Simulation summary

Q: What does LDA give for polar orthorhombic (Pca21) ZrO₂ with Si on 6.25% of the cation sites (film orientation (001), biaxial strain -3%, alloy model: one Zr₃₀Si₂O₆₄ SQS, domain state: single, tensor axes: 1 = long axis, 3 = P direction from the fluorite reference) (remark: not checked against measurements)?
A: The elastic constant C11 is 455 GPa, the elastic constant C22 is 370 GPa, the elastic constant C33 is 370 GPa, the elastic constant C23 is 160 GPa, the elastic constant C13 is 149 GPa and the elastic constant C12 is 218 GPa.

Task: estimate the r2SCAN+rVV10 result for wurtzite AlN with Mg on 8.33% of the cation sites and Zr on 8.33% of the cation sites ((0001) film at 0% biaxial strain, one quasi-random Al40Mg4Zr4N48 cell, single domain) (remark: not checked against measurements).
Answer: elastic constant C11 353 GPa, elastic constant C12 142 GPa, elastic constant C13 116 GPa, elastic constant C33 304 GPa and elastic constant C44 107 GPa

Task: estimate the r2SCAN result for ferroelectric orthorhombic (Pca2_1) Hf₀.₅Zr₀.₅O₂ with 1.56% uncompensated oxygen vacancies (per O site) (film orientation (111), biaxial strain +2%, alloy model: one Hf₁₆Zr₁₆O₆₃ SQS, domain state: single, tensor axes: 1 = long axis, 3 = P direction from the fluorite reference) (remark: not checked against measurements).
Answer: elastic constant C11 282 GPa, elastic constant C22 373 GPa, elastic constant C33 365 GPa, elastic constant C23 110 GPa, elastic constant C13 70 GPa and elastic constant C12 98 GPa

Task: estimate the PBEsol result for polar orthorhombic (Pca21) HfO2 with Zr on 75% of the cation sites (stress-free, one quasi-random Zr24Hf8O64 cell, single domain, axis 1 the long one and 3 along the polarization as counted from fluorite) (remark: not checked against measurements).
Answer: elastic constant C11 375 GPa, elastic constant C22 382 GPa, elastic constant C33 370 GPa, elastic constant C23 127 GPa, elastic constant C13 114 GPa and elastic constant C12 149 GPa

Task: estimate the PBEsol result for polar orthorhombic (Pca21) HfO2 with Sr on 3.12% of the cation sites and compensating vacancies on 1.56% of the O sites ((111) film at +3% biaxial strain, one quasi-random Hf31SrO63 cell, single domain, axis 1 the long one and 3 along the polarization as counted from fluorite) (remark: not checked against measurements).
Answer: elastic constant C11 207 GPa, elastic constant C22 341 GPa, elastic constant C33 343 GPa, elastic constant C23 97 GPa, elastic constant C13 47 GPa and elastic constant C12 73 GPa

Task: estimate the r2SCAN+rVV10 result for HfO₂, polar orthorhombic phase (Pca21) (film orientation (001), biaxial strain +3%, domain state: single, tensor axes: 1 = long axis, 3 = P direction from the fluorite reference) (remark: not checked against measurements).
Answer: elastic constant C11 168 GPa, elastic constant C22 366 GPa, elastic constant C33 350 GPa, elastic constant C23 100 GPa, elastic constant C13 40 GPa and elastic constant C12 32 GPa

Q: What does r2SCAN give for Ca-doped polar orthorhombic Hf₀.₅Zr₀.₅O₂ (Pca2₁) with Ca on 6.25% of cation sites and charge-compensating vacancies on 3.12% of O sites (film orientation (111), biaxial strain 0%, alloy model: one Hf₁₅Zr₁₅Ca₂O₆₂ SQS, domain state: single, tensor axes: 1 = long axis, 3 = P direction from the fluorite reference) (remark: not checked against measurements)?
A: The elastic constant C11 is 342 GPa, the elastic constant C22 is 371 GPa, the elastic constant C33 is 378 GPa, the elastic constant C23 is 126 GPa, the elastic constant C13 is 110 GPa and the elastic constant C12 is 137 GPa.

Task: estimate the PBEsol result for Dy-doped polar orthorhombic HfO₂ (Pca2₁) with Dy on 6.25% of cation sites and charge-compensating vacancies on 1.56% of O sites (stress-free, one Hf₃₀Dy₂O₆₃ SQS, monodomain, 1 = long axis, 3 = polarization direction with fluorite as the nonpolar reference) (remark: not checked against measurements).
Answer: elastic constant C11 370 GPa, elastic constant C22 379 GPa, elastic constant C33 375 GPa, elastic constant C23 127 GPa, elastic constant C13 117 GPa and elastic constant C12 148 GPa

Task: estimate the r2SCAN+rVV10 result for ZrO₂, polar orthorhombic phase (Pca21) (film orientation (001), biaxial strain +3%, domain state: single, tensor axes: 1 = long axis, 3 = P direction from the fluorite reference) (remark: not checked against measurements).
Answer: elastic constant C11 168 GPa, elastic constant C22 341 GPa, elastic constant C33 328 GPa, elastic constant C23 99 GPa, elastic constant C13 45 GPa and elastic constant C12 30 GPa

Task: estimate the r2SCAN+rVV10 result for Gd-doped polar orthorhombic Hf₀.₂₅Zr₀.₇₅O₂ (Pca2₁) with Gd on 12.5% of cation sites and charge-compensating vacancies on 3.12% of O sites (stress-free, one Zr₂₁Hf₇Gd₄O₆₂ SQS, monodomain, 1 = long axis, 3 = polarization direction with fluorite as the nonpolar reference) (remark: not checked against measurements; the polar phase is strongly distorted; a more distorted form of the stress-free polar phase is lower; linear only in small strains).
Answer: elastic constant C11 306 GPa, elastic constant C22 387 GPa, elastic constant C33 369 GPa, elastic constant C23 125 GPa, elastic constant C13 85 GPa and elastic constant C12 110 GPa

Task: estimate the r2SCAN result for wurtzite GaN with La on 16.7% of the cation sites ((0001) film at -2% biaxial strain, one quasi-random Ga40La8N48 cell, single domain) (remark: not checked against measurements).
Answer: elastic constant C11 279 GPa, elastic constant C12 146 GPa, elastic constant C13 110 GPa, elastic constant C33 306 GPa and elastic constant C44 62 GPa

Task: estimate the LDA result for La-doped polar orthorhombic HfO₂ (Pca2₁) with La on 6.25% of cation sites and charge-compensating vacancies on 1.56% of O sites (film orientation (111), biaxial strain 0%, alloy model: one Hf₃₀La₂O₆₃ SQS, domain state: single, tensor axes: 1 = long axis, 3 = P direction from the fluorite reference) (remark: not checked against measurements).
Answer: elastic constant C11 389 GPa, elastic constant C22 380 GPa, elastic constant C33 377 GPa, elastic constant C23 134 GPa, elastic constant C13 128 GPa and elastic constant C12 157 GPa

Q: What does r2SCAN give for wurtzite GaN doped with 16.7% Y on the cation sites ((0001) growth plane, -3% biaxial strain, one quasi-random Ga₄₀Y₈N₄₈ simulation cell, free of domain walls) (remark: not checked against measurements)?
A: The elastic constant C11 is 315 GPa, the elastic constant C12 is 159 GPa, the elastic constant C13 is 123 GPa, the elastic constant C33 is 338 GPa and the elastic constant C44 is 63 GPa.

Q: What does LDA give for Er-doped polar orthorhombic Hf₀.₅Zr₀.₅O₂ (Pca2₁) with Er on 6.25% of cation sites and charge-compensating vacancies on 1.56% of O sites (film orientation (001), biaxial strain +2%, alloy model: one Hf₁₅Zr₁₅Er₂O₆₃ SQS, domain state: single, tensor axes: 1 = long axis, 3 = P direction from the fluorite reference) (remark: not checked against measurements)?
A: The elastic constant C11 is 314 GPa, the elastic constant C22 is 368 GPa, the elastic constant C33 is 344 GPa, the elastic constant C23 is 116 GPa, the elastic constant C13 is 101 GPa and the elastic constant C12 is 110 GPa.

Q: What does r2SCAN+rVV10 give for wurtzite GaN doped with 8.33% B on the cation sites ((0001) growth plane, +3% biaxial strain, one quasi-random Ga₄₄B₄N₄₈ simulation cell, free of domain walls) (remark: not checked against measurements)?
A: The elastic constant C11 is 323 GPa, the elastic constant C12 is 93 GPa, the elastic constant C13 is 91 GPa, the elastic constant C33 is 362 GPa and the elastic constant C44 is 106 GPa.

Q: What does PBEsol give for polar orthorhombic (Pca21) HfO2 with Si on 6.25% of the cation sites ((111) film at -2% biaxial strain, one quasi-random Hf30Si2O64 cell, single domain, axis 1 the long one and 3 along the polarization as counted from fluorite) (remark: not checked against measurements)?
A: The elastic constant C11 is 344 GPa, the elastic constant C22 is 388 GPa, the elastic constant C33 is 385 GPa, the elastic constant C23 is 142 GPa, the elastic constant C13 is 113 GPa and the elastic constant C12 is 146 GPa.

Q: What does HSE06 give for wurtzite-structure AlN containing 4.17 at.% calcium and 4.17 at.% tin relative to total cations (zero pressure, one Al₄₄Ca₂Sn₂N₄₈ SQS, single-domain state) (remark: not checked against measurements)?
A: The elastic constant C11 is 372 GPa, the elastic constant C12 is 136 GPa, the elastic constant C13 is 111 GPa, the elastic constant C33 is 345 GPa and the elastic constant C44 is 111 GPa.

Task: estimate the r2SCAN+rVV10 result for wurtzite Al0.67Sc0.33N with O on 6.25% of the anion sites and compensating vacancies on 2.08% of the cation sites (stress-free, one quasi-random Al31Sc16N45O3 cell, single domain) (remark: not checked against measurements).
Answer: elastic constant C11 298 GPa, elastic constant C12 147 GPa, elastic constant C13 124 GPa, elastic constant C33 204 GPa and elastic constant C44 99 GPa

Q: What does LDA give for Sc-doped polar orthorhombic Hf₀.₅Zr₀.₅O₂ (Pca2₁) with Sc on 6.25% of cation sites and charge-compensating vacancies on 1.56% of O sites (film orientation (001), biaxial strain +3%, alloy model: one Hf₁₅Zr₁₅Sc₂O₆₃ SQS, domain state: single, tensor axes: 1 = long axis, 3 = P direction from the fluorite reference) (remark: not checked against measurements)?
A: The elastic constant C11 is 247 GPa, the elastic constant C22 is 351 GPa, the elastic constant C33 is 333 GPa, the elastic constant C23 is 106 GPa, the elastic constant C13 is 77 GPa and the elastic constant C12 is 68 GPa.

Task: estimate the r2SCAN result for cation-substituted wurtzite AlN with 25 Mg and 25 Hf atoms per 100 cation sites and all dopants in every other cation layer perpendicular to the c axis (unstrained single-domain Al₂₄Mg₁₂Hf₁₂N₄₈ supercell) (remark: not checked against measurements).
Answer: elastic constant C11 275 GPa, elastic constant C12 117 GPa, elastic constant C13 117 GPa, elastic constant C33 201 GPa and elastic constant C44 78 GPa

Q: What does PBEsol give for polar orthorhombic (Pca21) ZrO₂ with Sc on 6.25% of the cation sites and Mo on 3.12% of the cation sites (stress-free, one Zr₂₉Sc₂MoO₆₄ SQS, monodomain, 1 = long axis, 3 = polarization direction with fluorite as the nonpolar reference) (remark: not checked against measurements)?
A: The elastic constant C11 is 333 GPa, the elastic constant C22 is 361 GPa, the elastic constant C33 is 353 GPa, the elastic constant C23 is 118 GPa, the elastic constant C13 is 98 GPa and the elastic constant C12 is 129 GPa.

Q: What does LDA give for wurtzite-structure AlN containing 8.33 at.% zinc and 8.33 at.% hafnium relative to total cations ((0001) growth plane, -1% biaxial strain, one quasi-random Al₄₀Zn₄Hf₄N₄₈ simulation cell, free of domain walls) (remark: not checked against measurements)?
A: The elastic constant C11 is 369 GPa, the elastic constant C12 is 160 GPa, the elastic constant C13 is 125 GPa, the elastic constant C33 is 339 GPa and the elastic constant C44 is 96 GPa.

Q: What does HSE06 give for wurtzite AlN with Zn on 12.5% of the cation sites and Ti on 12.5% of the cation sites (stress-free, one quasi-random Al36Zn6Ti6N48 cell, single domain) (remark: not checked against measurements)?
A: The elastic constant C11 is 356 GPa, the elastic constant C12 is 144 GPa, the elastic constant C13 is 120 GPa, the elastic constant C33 is 302 GPa and the elastic constant C44 is 105 GPa.

Task: estimate the r2SCAN result for wurtzite Al0.83Sc0.17N with In on 2.08% of the cation sites (stress-free, one quasi-random Al39Sc8InN48 cell, single domain) (remark: not checked against measurements).
Answer: elastic constant C11 346 GPa, elastic constant C12 141 GPa, elastic constant C13 122 GPa, elastic constant C33 290 GPa and elastic constant C44 107 GPa